First-principles data

InGaZnO4 in P2/m, no. 10, F_O-Li_Zn pair, with its cations ordered, in its lowest form at each charge by HSE (remark: the supercell may bias an open shell's anisotropy; not checked against measurements) -> formation energy shift per percent of tensile biaxial (001) strain, q = +1, at EF = EV -14 meV/%, strain coefficient of the formation energy for uniaxial stress along [100], tension positive, charge state q = +1, EF = VBM -10 meV/%
α-cristobalite SiO2(101) with 4.9 single silanols per nm², etch step (*O)3SiBr + HCl(g) → (*O)2SiBrCl + *OH (HCl breaking the Si-O back bond), 1.63 nm² cell by transition-state theory on rev-vdW-DF2//r2SCAN+rVV10 (remark: r2SCAN+rVV10 missed its lab check on barriers) -> log₁₀ of the barrier-crossing rate (s⁻¹ per free site) from the gas phase at 25 °C and 1 Torr -22.0, log₁₀ of the barrier-crossing rate (s⁻¹ per free site) from the gas phase at 250 °C and 1 Torr -11.7, log₁₀ of the barrier-crossing rate (s⁻¹ per free site) from the gas phase at 600 °C and 1 Torr -6.2, log10 of the forward rate constant (s⁻¹) at 25 °C, starting from the adsorbed reactant -16.9, log10 of the forward rate constant (s⁻¹) at 250 °C, starting from the adsorbed reactant -4.6, log10 of the forward rate constant (s⁻¹) at 600 °C, starting from the adsorbed reactant 1.9